AgCuS in Pnma, No. 62, (010) facet, 4.0 Å thin film by r2SCAN meta-GGA -> E_vac − E_VBM 5.45 eV
TiSnS3Se in P3m1, No. 156, tantalum on the titanium site (TaTi), 1 out of 4 by HSE06 hybrid DFT (remark: doubtful) -> total magnetic moment per cell 0.500 μB, largest local spin magnetic moment μ_spin 0.132 μB
As2O3 in Fdd2, sheet, 1 layer by r2SCAN+D3(BJ) -> average nearest-neighbor distance 1.782 angstrom, height difference Δz between the highest and lowest atoms 1.635 angstrom, cell parameter a 4.483 angstrom, unit cell dimension b 8.493 angstrom
Ti2CGa MAX phase in P63/mmc, Pb substituting for Ga, 25% Pb by r2SCAN meta-GGA -> N(E) within ~0.4 eV of EF 0.366 states/eV per atom
cubic RhSi in P213, No. 198, (001) facet, 9.4 Å thin film by r2SCAN meta-GGA -> work function Φ 4.56 eV
Ga3PAs2 in Imm2, No. 44 by r2SCAN meta-GGA -> average volume per atom 21.9 Å3/atom
CuPt-ordered GaAlAs2 in R3m, No. 160, (11-20) facet, 8.1 Å thin film by GGA-PBE -> E_vac − E_VBM 5.18 eV
B4 MgO, (11-20) facet, 8.3 Å thin film by DFT-LDA -> E_vac − E_VBM 5.74 eV [lab value: MgO (Fm-3m): ionisation energy = 6.7 eV (MIES)]
CrB-type NbB, (001) facet, 7.9 Å thin film by GGA-PBEsol -> work function Φ 3.50 eV [lab value: NbB (Cmcm): work function = 3.61 eV (298 K)]
hexagonal-diamond Ge in P63/mmc, No. 194, (11-20) facet, H-terminated 10.0 Å slab by HSE06 hybrid DFT -> calculated minimum direct energy gap 1.942 eV
Y2InN3 in Pmmm by GGA-PBEsol -> compression modulus 168 GPa
TiMoN2 in P3m1, No. 156, oxygen on the nitrogen site (ON) (site 2 of 4), O doping level: 25% by WC -> largest local spin magnetic moment μ_spin 0.001 μB
MoReS3Te in P3m1, No. 156, neutral tellurium interstitial (Te_i), 24-atom supercell, referenced to the pure elements by PBE+D3(BJ) -> formation energy 3.20 eV
Sc3In2N5 in Immm, (010) surface, 6.8 Å film by PET-MAD-S 1.6 (machine-learned potential) -> specific surface energy 1.19 J/m²
WGeSi in I4mm, As substituting for Ge, 1 in 9 by GGA-PBE -> N(E) within ~0.4 eV of EF 0.210 states/eV per atom
spinel CdGa2O4 in Fd-3m, No. 227, nitrogen on the oxygen site (NO), N doping level: 12.5% by GGA-PBEsol -> total magnetic moment per cell 1 μB, largest local spin magnetic moment μ_spin 0.403 μB
InGaN2 in P3m1, C substituting for N (next to 4 Ga), under +2.4% of biaxial strain in the (0001) plane (on the ordered crystal's own axes), 25% C by GGA-PBEsol -> cell parameter a 3.435 angstrom, c lattice constant 11.05 angstrom, mean dopant-site bond length (CN = 4) 2.062 angstrom, volume change per atom 1.952 %
KNa3Te2 in P-4m2 by DFT-LDA -> average volume per atom 33.0 Å3/atom
BiInO3 in R32, neutral In vacancy, 30-atom cell, from the pure elements by AM05 (remark: doubtful: it includes the strain energy of another functional's geometry) -> formation energy 4.63 eV
HfSnO4 in Cmmm, No. 65 by MACE-MPA-0+D3(BJ) (machine-learned potential) -> formation energy -2.83 eV per atom
TiS3, 2D sheet by r2SCAN meta-GGA -> electron effective mass m* 0.63 mₑ
Ni2GeSi in P21, No. 4, (100) facet, 4.6 Å thin film by GGA-PBEsol -> N(E) within ~0.2 eV of EF 0.421 states/eV per atom
Au in Fm-3m, (111) surface, 11.8 Å film by WC -> specific surface energy 0.97 J/m² [lab value: Au (Fm-3m): mean surface energy = 1.41 J/m² (at melting point, in vacuum, zero creep)]
Hg5SeTe4 in Cm, No. 8, (010) facet, 9.1 Å thin film by GGA-PBEsol -> electron affinity (EA) 4.38 eV